Formula  Symmetry  Case  Theory  Remark  Result  measured
BaNb₂Co₂As₄  Imma  -  DFT-r2SCAN  the magnetic order is undecided  net moment 0.26 μB/atom  -
SrIn₂RuO₆  Pnma  -  DFT-r2SCAN  -  volume 13.0 Å³/atom  -
Cu₇NiAl₈S₁₆  P4̄m2  double counting: fixed, bands: pbesol, kelvin: 600  PBEsol+DMFT at 600 K with a fixed double counting, paramagnetic  -  paramagnet's gap by DMFT 1.3 eV; paramagnet's largest lasting local moment along one axis by DMFT 0.91 μB; largest instantaneous local moment along one axis by DMFT 1.03 μB  -
NaCuMnSe2  P3m1  -  DFT-r2SCAN  -  shear modulus 21 GPa; Young's modulus 55 GPa  -
FeRh₃Bi₈  Cm  -  r2SCAN+rVV10  -  bulk modulus 86 GPa  -
Ti₂SiN₄  Pbam  -  DFT-r2SCAN  -  volume 9.0 Å³/atom  -
LiBa₂TcO₆  Fm3̄m  -  DFT-r2SCAN  -  net moment 0.00 μB/atom  -
WAsO₄  C2/m  -  r2SCAN+rVV10  -  density 6.30 g/cm³; energy above competing phases 63 meV/atom; cohesive energy 5.66 eV/atom  -
Sc₄MnRh₆Si₆  Im3̄m  -  DFT-r2SCAN  -  bulk modulus 134 GPa  -
Na₃Mg₂Mo₃O₈  I2₁3  -  r2SCAN+U  -  energy of formation -2.13 eV/atom  -
TiTa3N6  Cmcm  -  DFT-r2SCAN  -  energy of formation -1.18 eV/atom  -
YbSiBr₆  P1̄  -  r2SCAN+rVV10  -  volume 35.4 Å³/atom  -
InSn₂Sb (114) surface  I4̄2d  -  r2SCAN+rVV10  -  surface energy 0.63 J/m2  -
CdFe2Te4  P21  -  DFT-r2SCAN  -  energy of formation -0.15 eV/atom  -
Se  P4₁  -  r2SCAN+rVV10  -  density 4.60 g/cm³; cohesive energy 2.65 eV/atom  Se (P3121): cohesive energy = 227 kJ/mol (atomisation energy); Se (phase not stated): density = 4.79 g/cm³ (at STP)
Co₂BeB (0001) surface  P6̄m2  -  DFT-r2SCAN  -  surface energy 2.29 J/m2  -